Task: estimate the MACE-MPA-0 (machine-learned potential) result for the (100) ramsdellite manganese dioxide surface (9.0-Å-thick slab) (remark: not the ground state).
Answer: surface energy per unit area 0.86 J/m²

Q: What does PBEsol give for Rb2Au2ICl5 (P1, No. 1)?
A: The hole effective mass mh* harmonically averaged over directions is 0.197 m_0 and the mixing energy relative to RbAuI3 and RbAuCl3 in the C2/m structure is -3.082 meV/atom.